Computed values

* Pt (Fm-3m), Ir on Pt's site at the 1/2⟨110⟩ 60° dislocation, Burgers vector 1/2⟨110⟩, line along ⟨110⟩, glide plane (111), one defect per 8.3 Å of line: r2SCAN on PBEsol geometries (remark: this method missed its lab check in other metals; only the best place tried, as it's hardly bound or is repelled) E_b to the dislocation, positive if attractive 0.02 eV
* 3C-SiC (F-43m), Fe on Si's site, 3C polytype, charge +2, spin 1, about Td symmetry, nucleus: C with 4 Si at 1.88 to 1.90 Å, 4.74 Å from the atom with the most spin, mean of 12 alike: r2SCAN on HSE06 geometries (remark: may be spin-contaminated; in a test radical the isotropic part was over 25% off the all-electron value) ¹³C Fermi contact term a 0.19 MHz, ¹³C anisotropic hyperfine parameter b (A∥ = a + 2b) -0.41 MHz
* amorphous In-Zn oxide (In:Zn = 1:2), O atom (bonded to 1 In and 3 Zn; 2.30 Å from the defect) at interstitial H (charge -1; as H on metal; nearest metals In at 1.8 Å, Zn at 1.9 Å, Zn at 2.1 Å, In at 2.9 Å and In at 2.9 Å): HSE06 on r2SCAN geometries (remark: such values missed their lab check; a learned potential made the glass; usually not the lowest form at this charge) ¹⁷O QCC (C_Q) -3.11 MHz
* adsorbate-free W(110), band of the S-C stretch of CH2 bonded to C and S (one mode per cell) at the reacting site after the step EtSH → SEt* + H* (EtSH dissociates at a bond to H), 1.1 nm² cell: rev-vdW-DF2 (remark: the product may have lower forms) mean length of the bonds involved in the stretch 1.865 Å
* Ca single atom + 2 V_Se2 (adjacent columns) in free-standing 1H-WSe2 monolayer: r2SCAN+rVV10 (remark: this method missed its lab check) binding strength at the deepest site, measured from the isolated atom (positive if bound) 3.92 eV, ΔE at the most stable site vs. bulk Ca -1.68 eV, most favourable site energy, adatom on the perfect sheet taken as zero -2.95 eV
* Mo(CH2CHCHCH2)3* → Mo(CH2CHCHCH2)2(CH2CHCHCH)* + H* on Mo(110) precovered with 1.7 CH2CHCHCH2/nm², 1.75 nm² cell: rev-vdW-DF2 (remark: this method missed its lab check on clean surfaces' barriers; any barrier to entering the layer is left out) apparent activation energy relative to the gas-phase reactant -3.65 eV
* homogeneous gas-phase protolytic reaction between W(CH3O)2Cl3 and CH3OH producing W(CH3O)3Cl2 and HCl: ωB97X-D3(BJ) reacting W-Cl bond length in reactant 1 2.26 Å, W-Cl Mayer BO (reacting bond, reactant 1) 1.16, Hirshfeld partial charge on the W atom of the first reactant 0.64 e, length of the reacting H–O bond in the second reactant 0.96 Å, Mayer bond order of the reacting H-O bond in the second reactant 0.98
* molybdenum phosphide (MoP) (No. 187), vacancy-mediated Au diffusion, on P's site, paired with a vacancy of P: r²SCAN (remark: not checked against measurements; activation energies built on it missed their lab check) barrier to migration parallel to the (001) plane 1.75 eV, upper-bound activation energy for migration in three dimensions 3.94 eV, highest transition-state energy among the impurity hops, referenced to the ground-state impurity–vacancy complex 1.66 eV
* hydroxylated m-HfO2(-111) (2.3 terminal OH nm⁻², 2.3 bridging OH nm⁻²), reaction O-H* + BH3 → O-BH2* + H2 (first ligand exchange), 1.31 nm² cell: rev-vdW-DF2//r2SCAN+rVV10 (remark: r2SCAN+rVV10 missed its lab check on barriers; other bonds change too) intrinsic activation energy (adsorbed state to transition state) 0.70 eV, ΔE‡ relative to separated reactants -1.18 eV, reverse barrier from the adsorbed products 1.16 eV
* amorphous In-Ga-O with In:Ga = 3:1, O atom (neighbours In at 2.05 Å (which has 5 O), In at 2.08 Å (5 O), In at 2.12 Å (6 O)), defect-free, quenched sample 5, 1 eV broadening, energy scale calibrated to ZnO's measured peak: r2SCAN with a full core hole (remark: not checked against measurements; a learned potential made the glass) O K-edge σ_abs at peak 1 of 4 0.98 Mb, O K-edge XAS peak cross-section (peak 2 of 4) 0.95 Mb, O K-edge absorption cross section at the 3rd of 4 peaks 0.62 Mb, photoabsorption cross-section σ at O K-edge peak 4 of 4 0.34 Mb
* alpha-quartz silica, S–vacancy defect pair (S_O–v_O), charge +1, spin 1/2, about C1 symmetry, nucleus: Si with 4 O at 1.58 to 1.81 Å, part of the defect, 4.5 Å from the atom with the most spin: PBEsol on HSE06 geometries (remark: this charge is never the stable one) integrated spin magnetization in the atom's Voronoi volume 0.001 electrons
* gaseous RuH(hfac)(CO)2, name: dicarbonyl(hexafluoroacetylacetonato)hydridoruthenium: G0W0@ωB97X-D3(BJ)//ωB97X-D3(BJ) (remark: not checked against measurements) electron binding energy of occupied level 25, numbered downward from the highest with degenerate levels taken together 21.2 eV, electron binding energy of occupied level 26, numbered downward from the highest with degenerate levels taken together 22.3 eV, electron binding energy of occupied level 27, numbered downward from the highest with degenerate levels taken together 24.0 eV, electron binding energy of occupied level 28, numbered downward from the highest with degenerate levels taken together 24.8 eV, electron binding energy of occupied level 29, numbered downward from the highest with degenerate levels taken together 25.8 eV, electron binding energy of occupied level 30, numbered downward from the highest with degenerate levels taken together 33.0 eV
* a-InGaZnO (In:Ga:Zn = 2:1:1), hydroxyl's O at an O vacancy holding two H (charge +2): LAK ΔSCF on r2SCAN geometries (remark: a learned potential made the glass; some sites include a lasting rearrangement of the glass) 1σ spread of the O 1s core-level binding-energy shift over 8 sites 0.36 eV
* bare wurtzite ZnO(10-10), reaction H2O → OH* + H* (dissociative adsorption), 1.34 nm² cell: r2SCAN+rVV10 (remark: charges from the smooth valence density) Bader partial charge q of the Zn reaction center in the transition state 1.29 e, Bader partial charge q of the H reaction center in the transition state 0.64 e
* initially uncovered monoclinic-phase WO3 (001) facet following adsorption of 3.7 HBr per square nanometre, reaction HBr(g) → HBr(surface, split or whole), 1.08 nm² cell: RPBE//r2SCAN+rVV10 (remark: not checked against measurements) mean reaction energy between zero coverage and this coverage 0.07 eV, mean reaction energy between 2.8 nm⁻² and this coverage 0.23 eV
* pristine Ir(111) surface, reaction NH2* → NH* + H* (ligand's decomposition on a metal; following NH3 → NH2* + H), 1.02 nm² cell: RPBE//r2SCAN+rVV10 (remark: not checked against measurements) forward activation energy 1.19 eV, reverse barrier 1.14 eV
* subsurface hydrogen occupying an interstitial position in Si-terminated ZrSi2(021), axes c < a < b, the most weakly bound atom of an adsorbed layer of 9.8 H atoms/nm² (6 per cell), with the others left on the surface, most stable site 2.58 to 5.16 Å deep: rev-vdW-DF2 maximum host-atom displacement induced by all H atoms in the cell 0.26 Å, total host strain energy E_strain from all H atoms in the cell 0.63 eV
* amorphous In-Zn-O with In:Zn = 1:1, O atom (bonded to 3 In; to 4 In without the defect; 3.28 Å from the defect) at an O vacancy (charge +2; the missing O was bonded to 4 In; nearest metals In at 2.3 Å, In at 2.5 Å, In at 2.7 Å, In at 2.8 Å and Zn at 3.1 Å): HSE06 on r2SCAN geometries (remark: such values missed their lab check; a learned potential made the glass; includes a lasting rearrangement of the glass) ¹⁷O QCC (C_Q) 5.78 MHz
* A-type lanthana, Si–vacancy defect pair (Si_La–v_O), charge +3, at a 4-fold site of O, 6-fold site of O and a 4-fold site of O, C1 symmetry: HSE06 at r2SCAN's lattice interatomic distance d_Si–O from the defect Si, averaged over 4 adjacent O atoms 1.663 Å
* boron nitride (BN) (No. 216), C–Mg defect pair (C_N–Mg_B), charge -1, spin 1/2, about C3v symmetry, nucleus: B with 4 N at 1.54 to 1.57 Å, 3.73 Å from the atom with the most spin, mean of 3 alike: r2SCAN on HSE06 geometries (remark: in a test radical the isotropic part was over 25% off the all-electron value) ¹¹B Fermi contact term A_iso 7.21 MHz, b(¹¹B) (A∥ = a + 2b) 1.46 MHz
* hafnium disilicide (HfSi2) (No. 63), C49 structure, axes c < a < b, in shear on (010) along [100], other stresses relaxed: PBEsol τ_true at shear strain γ = 19.4% 15.8 GPa, τ_true at shear strain γ = 20.2% 15.8 GPa, τ_true at shear strain γ = 21% 15.6 GPa, τ_true at shear strain γ = 21.4% 15.4 GPa, τ_true at shear strain γ = 21.9% 15.1 GPa, τ_true at shear strain γ = 22.8% 13.9 GPa
* amorphous In-Zn-O with In:Zn = 1:3, O atom (bonded to 4 In at 2.11 to 2.51 Å), defect-free, quenched sample 6: HSE06 on r2SCAN geometries (remark: such values missed their lab check; a learned potential made the glass) ¹⁷O QCC (C_Q) 2.12 MHz
* O vacancy with added H near the interface of orthorhombic HfO2(100) on amorphous SiO2, 0.3 Å into the orthorhombic HfO2 from interface 1: HSE06 (remark: one site in one model; the passivant doesn't stay bonded at the defect; its depth differs with its charge; this method missed its lab check) Fermi-contact term A_iso for Si-29, atom of highest spin density, q = 0 10.4 MHz
* monoclinic ZrO2 (P21/c), C on O's site next to Ca on Zr's site, charge -1, spin 1/2, on the O site with 3 Zr at a mean 2.09 Å, about C1 symmetry, nucleus: Zr with 7 O at 2.05 to 2.27 Å, 3.13 Å from the atom with the most spin: DD-PBE0 on HSE06 geometries (remark: the isotropic part lacks core polarization) Zr-91 spin-dipolar hyperfine constant A_dip (A∥ = A_iso + 2A_dip) -2.15 MHz
* bare θ-TaN(0001), ending in Ta, Cl atom (in Cl2Hf; bonded to Hf, and to Ta of the surface; one of 2 alike) of reacted HfCl4 (split into Cl2Hf (on Ta) and 2 × Cl (on Ta)), coverage 1.12 per nm²: RPBE ΔSCF on r2SCAN+rVV10 geometries (remark: not checked against measurements; the surface is metastable, as it has a lower form; other products may be lower) BE(Cl 2p3/2) + Φ(adsorbate-free surface) − BE(Cl 2p3/2, Cl bonded to Hf in HfCl4 gas) -1.98 eV
* Au(111) surface carrying 10.3 adsorbed chlorine atoms per nm², with no termination before adsorption, reaction 1/2 Cl2(g) → Cl(surface), 0.87 nm² cell: rev-vdW-DF2//r2SCAN+rVV10 (remark: r2SCAN+rVV10 missed its lab check; a rebuilt layer, which a real surface needn't reach) mean reaction energy between zero coverage and this coverage -0.82 eV, mean reaction energy between 6.9 nm⁻² and this coverage -0.49 eV
* gaseous MgCp(NHtBu), name: (tert-butylamido)(cyclopentadienyl)magnesium: binary-encounter-Bethe (BEB) theory on Hartree-Fock orbitals with an ωB97M-V threshold (remark: not checked against measurements) total EI cross section (8 eV) 0.129 Å², total EI cross section (10 eV) 0.989 Å², total EI cross section (12 eV) 2.21 Å², total EI cross section (15 eV) 4.59 Å², total EI cross section (20 eV) 10.2 Å², total EI cross section (30 eV) 18.5 Å²
* gallium nitride (GaN), Ca–Ca defect pair (Ca_Ga–Ca_Ga), charge -1, spin 1/2, about Cs symmetry, nucleus: Ca with 4 N at 2.20 to 2.24 Å, part of the defect, 2.24 Å from the atom with the most spin: HSE06 (remark: the isotropic part lacks core polarization) ⁴³Ca principal hyperfine constant A_1 (smallest in magnitude) -11.6 MHz, intermediate-magnitude principal value of the ⁴³Ca hyperfine tensor -11.8 MHz, largest-magnitude principal value of the ⁴³Ca hyperfine tensor -29.3 MHz
* dissociation of adsorbed SiH3N(CH3)2 into adsorbed SiH2N(CH3)2 and H on the Cl-covered, Si-terminated CoSi2(111) surface (9.0 Cl nm⁻²), 1.12 nm² cell: harmonic transition-state theory on r2SCAN+rVV10//rev-vdW-DF2 (remark: the same calculation in rev-vdW-DF2 missed its lab check on clean surfaces' barriers; the surface itself rearranges; the layer rearranges into a higher form than its reference, and a lower one may exist; may include a further rebuilding of the surface; may be too fast, as any rise to the separated fragments isn't counted) log10(k_f/s⁻¹) at 200 °C -4.7, log10(k_f/s⁻¹) at 300 °C -1.9, log10(k_f/s⁻¹) at 400 °C 0.1, log10 γ (reaction probability per gas-phase collision with the surface, no blocking by the layer, 300 °C) -14.6
* a-InGaZnO (In:Ga:Zn = 1:4:1), O atom (of a hydroxyl; neighbours Zn at 1.92 Å (which has 3 O), Zn at 2.06 Å (4 O), Ga at 2.22 Å (6 O); H at 0.968 Å; 0.97 Å from the defect) at an O vacancy holding two H (charge +2; as one H on metal and a hydroxyl; the missing O was bonded to 1 In, 1 Ga and 2 Zn; nearest metals Zn at 1.9 Å, Zn at 2.0 Å, Ga at 2.2 Å, In at 2.4 Å and Ga at 3.5 Å): r2SCAN ΔSCF (remark: a learned potential made the glass; the structure isn't a minimum in HSE06; without the cell's charged background, about 0.2 eV higher per unit of positive charge) O 1s binding energy relative to the average for oxygen in the defect-free film 1.54 eV
* gaseous La(NMe2)3, name: tris(dimethylamido)lanthanum: binary-encounter-Bethe (BEB) theory on G0W0 levels//ωB97X-D3(BJ) (remark: not checked against measurements) total EI cross section (50 eV) 32.4 Å², total EI cross section (70 eV) 33.8 Å², total EI cross section (100 eV) 32.6 Å², total EI cross section (200 eV) 25.5 Å², total EI cross section (500 eV) 14.8 Å², total EI cross section (1000 eV) 8.90 Å²
* clean C54-TiSi2(001) slab, Cl atom (bonded to W) of intact adsorbed WCl5, coverage 0.64 per nm²: PBEsol ΔSCF on r2SCAN+rVV10 geometries (remark: its lab check passed, but had no case like this; the thin slab distorts; the surface is metastable, as it has a lower form; at best metastable, as a reacted form is lower; a charge-transfer final state, so the main line may lie higher) Cl 2p3/2 BE (vs. E_F, one-point calibration to experiment) 197.53 eV